DFT results

Ag1 Al1 Cd2 Te4 (I-4, tetragonal), (103) surface
functional: DFT-r2SCAN
surface energy: 0.4 J/m²

NaCl-type CdS
functional: DFT-r2SCAN
net magnetic moment: 0.0 μB per atom

Cd2 O6 Sb1 Sc1 (R3, rhombohedral)
functional: DFT-r2SCAN
lattice thermal conductivity in its best direction at 300 K by the Boltzmann equation in r2SCAN: 4.54 W/(m K)

N4 Sr4 Zr1 (P-1, triclinic)
functional: strained cells' stresses (r2SCAN)
longitudinal modulus, as AMSET was given it: 114 GPa

Mg6 Mn1 S8 (Fm-3m, cubic)
functional: DFT-HSE06
calculated least direct gap: 1.65 eV

Hf6Co16Si7 (Fm-3m)
functional: Meep, on r2SCAN
wire-grid extinction ratio at 365 nm: 30.0 dB
wire-grid transmittance at 365 nm: 67 %

Hf1 La1 O6 Sb1 (P312, trigonal)
functional: r2SCAN's bands fitted to HSE06's (with spin-orbit coupling)
band gap of the bands used, in HSE06 with spin-orbit coupling: 5.17 eV

Mg1 N5 Ti4 (C2/m, monoclinic)
functional: DFT-r2SCAN
density: 4.99 g/cm³
energy above competing phases: 5 meV/atom
cohesive energy: 6.24 eV/atom
states at Fermi level: 0.36 per eV per atom

Ag1 Pd2 Si4 (R-3m, rhombohedral)
functional: DFT-r2SCAN
volume: 17 Å³ per atom

Al4 Fe3 Mn2 (P-3m1, trigonal)
functional: r2SCAN, from the Fermi surface
mean plasma frequency: 5.27 eV

As3 Pb4 (R-3m, rhombohedral)
functional: G0W0@r2SCAN
lifetime of electrons at 2 eV by G0W0: 14.5 fs
inelastic mean free path of electrons at 2 eV by G0W0: 14.3 nm
inelastic mean free path of electrons at 5 eV by G0W0: 2.1 nm
lifetime of holes at 2 eV by G0W0: 4.2 fs
inelastic mean free path of holes at 2 eV by G0W0: 2.66 nm

LiPr2OsO6 (P21/c)
functional: DFT-r2SCAN
volume: 12 Å³ per atom

Ir1 O1 Y3 (Cmcm, orthorhombic)
functional: Eliashberg theory (on r2SCAN's linear response, with PBEsol's spin-orbit correction)
Sommerfeld coefficient γ in r2SCAN, with any correction for spin-orbit coupling: 6.93 mJ/(mol K²)
superconducting temperature by anisotropic Eliashberg theory in r2SCAN, with any correction for spin-orbit coupling: 0.0 K
electron-phonon coupling λ: 0.34
superconducting temperature by isotropic Eliashberg theory: 0.0 K
product of λ and the phonons' mean square energy in r2SCAN, with any correction for spin-orbit coupling: 93 meV²
logarithmic mean energy of the phonons that couple in r2SCAN, with any correction for spin-orbit coupling: 12.7 meV

Rb3TeSe2 (P-62m)
functional: r2SCAN+rVV10
remark: or more
electron mass in the heaviest direction: 50 mₑ

P2 Rh2 Sr1 (I4/mmm, tetragonal)
functional: DFT-PBEsol
bulk modulus: 94 GPa

As1 Sc2 Si1 (Cmcm, orthorhombic)
functional: r2SCAN, from the Fermi surface
mean plasma frequency: 2.86 eV